Calculated properties

* WMoSeTe3 in Pm, no. 6, two-dimensional structure, 1-layer slab: r²SCAN+rVV10 (remark: doubtful) electron affinity χ 3.95 eV
* romarchite (stannous oxide): rev-vdW-DF2 D(E) averaged from about 0.2 eV below to about 0.2 eV above EF 0.034 states/eV per atom
* KNa2AuO2 in Pnnm, no. 58, neutral K vacancy, 24-atom host supercell: GGA-PBE largest local spin magnetic moment μ_spin 0.117 Bohr magnetons
* PtAu in P-6m2, no. 187: EAM (force field) average volume per atom 17.1 Å^3/atom
* CoNiSi4, (100) film, about 8 Å thick ({110} on the underlying cubic axes), with Pt for the outermost Co: DFT-LDA electron work function 4.99 eV
* TiTaRu2 (1 1 0) surface in P4/mmm, no. 123, 4.3-Å-thick slab: GGA-PBE (remark: doubtful) D(E) averaged from about 0.2 eV below to about 0.2 eV above EF 0.824 states/eV per atom
* Hf2ZrSe3Te3 in P3m1, no. 156, neutral Te vacancy (site 3 of 3), 36-atom supercell, referenced to the pure elements: PET-OMAD-S (machine-learned potential) (remark: doubtful: it includes the strain energy of another functional's geometry) formation enthalpy 2.86 eV
* GeBiSbS4 in R3m, neutral Ge vacancy, 28-atom cell: rev-vdW-DF2 average outward breathing displacement of the defect's nearest neighbours -0.081 Å, largest atomic shift in the host crystal 0.906 Å